r2SCAN+rVV10 gives a (110) superlattice of perovskite SrTiO3 and CaTiO3 (3 and 1 cation planes in turn, stress-free) (remark: not checked against measurements) an energy relative to 0.75 perovskite SrTiO3 + 0.25 perovskite CaTiO3 of 47.8 meV per formula unit.